First-principles data

La2YNi (space group P4mm), substitutional Fe on the Ni site (Fe_Ni), 1 in 8 by BEEF-vdW (remark: doubtful: it includes the strain energy of another functional's geometry) => energy of substitution 1.21 eV
In3GaP2Sb2 (space group R3m), (11-20) slab, 4.3 Å film by DFT (r2SCAN) => VBM depth below vacuum 5.32 eV
Ga6Te4SeS (space group Cm), freestanding sheet, 1 layer by MACE-MPA-0+D3(BJ) (machine-learned potential) => heat of formation -0.32 eV atom⁻¹
GeSiCSn (space group Pmm2), substitutional N on the C site (N_C) (next to 4 Sn), 1 in 8 by vdW-DF2 => D(E) averaged from about 0.4 eV below to about 0.4 eV above E_F 0.194 states/eV per atom
Ti5VGa6 (space group Immm), (001) surface, 17.5 Å film by DFT (r2SCAN) => average nearest-neighbour interatomic distance 2.740 Å, slab thickness d between the centres of the outermost atoms 15.71 Å, minimum nearest-neighbour distance 2.688 Å
MgBeSe2 (space group I-42d) by SevenNet-l3i5+D3(BJ) (machine-learned potential) => modulus of rigidity (Hill average) 25.60 GPa, Hill Young's modulus E_H 67.72 GPa, elastic stiffness c11 98.62 GPa, elastic stiffness c12 55.53 GPa, elastic stiffness c13 51.84 GPa, elastic stiffness c33 69.84 GPa
Mg6AuGa (space group I4/mmm), (100) slab, 4.9 Å film by AM05 (remark: doubtful: it includes the strain energy of another functional's geometry) => surface energy per unit area 0.82 J m-2
TaNbWMo (space group Cmm2), neutral Nb vacancy defect (v_Nb), 36-atom cell by DFT (r2SCAN) => average outward breathing displacement of the defect's nearest neighbours -0.077 Å, maximum host-atom displacement Δr_max 0.103 Å
CrMn2Si (space group Fm-3m), substitutional Cd on the Mn site (Cd_Mn), 1 in 16 by HSE12s => D(E) averaged from about 0.4 eV below to about 0.4 eV above E_F 0.310 states/eV per atom
Mg2YSnN (space group P4/mmm), neutral Y vacancy, 30-atom cell, from the pure elements by DFT (PBEsol) => formation enthalpy 4.46 eV
AuAg4In (space group Cmmm), (100) slab, 8.2 Å film by HSE12 (remark: doubtful) => D(E) averaged from about 0.2 eV below to about 0.2 eV above E_F 0.249 states/eV per atom
strontium hydride iodide, freestanding sheet by N12 => VBM depth below vacuum 6.19 eV